When tetragonal HfZrFe2 in P4/mmm is calculated with DFT-r2SCAN, the magnitude of C_Q(Zr) is 7.81 MHz, the max. NQR freq. (Zr) is 2.34 MHz, the main component V_zz of the EFG tensor at Fe is 0.68 ×10²¹ V/m² and the asymmetry parameter η of the Fe EFG tensor is 0.76.

When La4Cu2ZnMoO12 in C2/m is calculated with r2SCAN+U, the magnitude of C_Q(Zn) is 46.9 MHz, the max. NQR freq. (Zn) is 12.8 MHz, the main component V_zz of the EFG tensor at Mo is -6.52 ×10²¹ V/m², the asymmetry parameter η of the Mo EFG tensor is 0.58, the magnitude of C_Q(Mo) is 3.47 MHz and the max. NQR freq. (Mo) is 0.983 MHz.

When rhombohedral SrAl in R-3m is calculated with r2SCAN+rVV10, the magnitude of C_Q(Al) is 5.84 MHz and the max. NQR freq. (Al) is 1.75 MHz.

When orthorhombic Mg2GaO2(BO3) in Pbam is calculated with DFT-r2SCAN, the magnitude of C_Q(B) is 2.69 MHz and the max. NQR freq. (B) is 1.35 MHz.